Computed values

formula  case  method  remark  activation energy from the adsorbed reactant [eV]
elementary step Ru(acac)3* → Ru(CH3C(O)CHC(CH2)O)(acac)2* + H* on Ru(10-15) with 5.9 NH nm⁻² preadsorbed  1.69 nm² cell, acac: acetylacetonate  RPBE//rev-vdW-DF2  the layer rearranges into a higher form than its reference, and a lower one may exist; the search may have missed a lower arrangement of the layer; the reactant is unbound in this method, so this means little  0.80